DFT results

ScRhGe (space group Pnma); PET-OMat-S (machine-learned potential); heat of formation: -0.98 eV/atom
InGaAs2 (space group I-42d), (110) surface, 10.4 Å film; DFT-r2SCAN; IP: 5.13 eV
Ni$_{2}$Rh$_{2}$Pd (space group Immm); DFT-r2SCAN; N(E) within ~0.4 eV of E$_{F}$: 1.253 states/eV per atom; spin polarization around the Fermi energy: -27.99 %; largest on-site spin moment: 0.964 μB; mixing enthalpy with respect to Immm Rh$_{4}$Pd and Immm Ni$_{4}$Pd: 8.323 meV atom⁻¹
Mg$_{2}$YNi, (001)-oriented film, thickness ≈ 12 Å, indices referred to the ordered cell; DFT-HSE06; vacuum work function: 3.18 eV
MoN$_{2}$ (space group P$\bar{6}$m2), molybdenum-site chromium (Cr$_{Mo}$), 1/12 substitution; PBE0; calculated widest band gap in the vicinity of the Fermi level: 1.547 eV; calculated E$_{gap}$ (HOMO-LUMO): 1.547 eV
In$_{3}$Ga$_{2}$Al$_{3}$P$_{8}$ (space group Pm), neutral oxygen interstitial (O$_{i}$), 32-atom host supercell, chemical potentials taken from the elemental phases; DFT (LDA) (remark: doubtful: it includes the strain energy of another functional's geometry); defect formation enthalpy ΔH$_{f}$: -2.49 eV
Ba2CoReO6 (space group No. 225), tantalum at the rhenium position, 1 out of 4; DFT-PBEsol (remark: not the ground state); total magnetization of the cell: 10 μB; largest on-site spin moment: 2.478 μB
Ti$_{2}$SbS (space group R3m), neutral oxygen interstitial (O$_{i}$), periodic cell with 52 atoms; DFT-HSE06; N(E) within ~0.4 eV of E$_{F}$: 0.517 states/eV per atom
EuFe4Sb12 (space group Im-3), neutral O interstitial, 34-atom cell; DFT-HSE06 (remark: not the ground state); total magnetization of the cell: 22.18 μB; largest on-site spin moment: 6.891 μB
Sr$_{2}$IrNiO$_{6}$ (100) surface (space group I4/m), 10.9 Å thin film; r2SCAN+rVV10; IP: 5.03 eV
HfPd9Zn2 (space group P4/mmm), Au substituting for Pd (site 3 of 4), 1 in 18; MACE-MPA-0 (machine-learned potential); substitution energy: -0.14 eV
MgYSc$_{2}$Zn$_{4}$ (10$\bar{1}$0) surface (space group R$\bar{3}$m), 4.1 Å thin film; DFT-r2SCAN; surface energy σ: 1.32 J m⁻²
WCr, (001)-oriented film, roughly 12 Å in thickness, outermost W sites occupied by V; DFT-PBEsol (remark: doubtful); magnetic moment: 0.34 μ_B/atom
Cd$_{4}$ZnHgS$_{4}$Se$_{2}$ (space group Cm); M08-SO; calculated band-gap energy: 3.52 eV
Ta$_{3}$Ir (space group Pm$\bar{3}$n); DFT-PBEsol; N(E) within ~0.4 eV of E$_{F}$: 0.570 states/eV per atom
Ti$_{24}$Al$_{8}$C$_{15}$P (space group P3m1); DFT-r2SCAN; N(E) within ~0.4 eV of E$_{F}$: 0.311 states/eV per atom
Nb$_{2}$Si$_{3}$C$_{5}$ (space group P3m1), carbon-site germanium (Ge$_{C}$) (site 3 of 5), 1/20 substitution; DFT-PBEsol; N(E) within ~0.4 eV of E$_{F}$: 0.338 states/eV per atom
Ti$_{2}$Ta$_{2}$NbRu$_{5}$ (space group P4/mmm); MACE-MPA-0 (machine-learned potential); volume: 15.5 Å³/atom
Mg$_{3}$CdSeTe$_{3}$ (space group Amm2); DFT-r2SCAN; bulk modulus B$_{0}$: 41 GPa
CoPt$_{2}$ (001) surface (space group I4$_{1}$/amd), 5.7 Å thin film; DFT-PBEsol; N(E) within ~0.2 eV of E$_{F}$: 1.665 states/eV per atom; spin polarization around the Fermi energy: -57.07 %; largest on-site spin moment: 2.129 μB
B11 TiAu (space group P4/nmm), (100) surface, 8.3 Å film; DFT-HSE06 (remark: doubtful: it includes the strain energy of another functional's geometry); surface energy σ: 2.04 J m⁻²
A15 Ta$_{3}$Sn, tin-site germanium (Ge$_{Sn}$), 1/8 substitution; DFT-PBEsol; N(E) within ~0.4 eV of E$_{F}$: 0.960 states/eV per atom
Sn$_{5}$O$_{6}$ (space group P2$_{1}$/c), oxygen-site selenium (Se$_{O}$) (site 2 of 3), 1/24 substitution; DFT-r2SCAN (remark: doubtful: it includes the strain energy of another functional's geometry); substitution energy: 3.21 eV
SrZn$_{2}$F$_{6}$ (space group P$\bar{3}$1m); DFT-r2SCAN; heat of formation: -3.13 eV/atom
Pt$_{5}$NiCu$_{4}$ (110) surface (space group P4/mmm), 3.8 Å thin film; DFT-r2SCAN (remark: doubtful); vacuum work function: 5.32 eV
Zr$_{2}$NbIn, (110)-oriented film, thickness: approx. 12 Å; rev-vdW-DF2; N(E) within ~0.2 eV of E$_{F}$: 1.128 states/eV per atom
ThCr2Si2-type RbCo$_{2}$Se$_{2}$ (101) surface, 11.0 Å thin film; DFT-r2SCAN; vacuum work function: 4.15 eV
SrCuCrAs$_{2}$ (space group I$\bar{4}$m2), strontium-site barium (Ba$_{Sr}$), 1/5 substitution; MACE-MPA-0 (machine-learned potential); substitution energy: -0.01 eV
Zn$_{2}$STe (space group P3m1), neutral vacant zinc site (Va$_{Zn}$) (site 4 of 8), periodic cell with 48 atoms; N12 (remark: doubtful); total magnetization of the cell: 0.322 μB; largest on-site spin moment: 0.050 μB
rutile SnO$_{2}$ (space group P4$_{2}$/mnm), tin-site chromium (Cr$_{Sn}$), 1/8 substitution; r2SCANh; calculated E$_{gap}$ (HOMO-LUMO): 1.569 eV; total magnetization of the cell: 2 μB; largest on-site spin moment: 2.094 μB
V$_{4}$Ni$_{2}$P$_{3}$ (010) surface (space group Amm2), 15.7 Å thin film; DFT-HSE06; calculated band-gap energy: 0.00 eV
TiRu$_{2}$Ni$_{2}$Al$_{3}$ (space group Amm2); DFT-r2SCAN; heat of formation: -0.74 eV/atom